Computed values

Task: estimate the r2SCAN result for BeZnSi₂P₄ (I4̄).
Answer: cell length a 5.239 angstrom and c-axis length 10.35 angstrom

Q: What does r2SCAN give for PbSnS₂ (R3̄m)?
A: The cell length a is 4.168 angstrom and the c-axis length is 40.85 angstrom.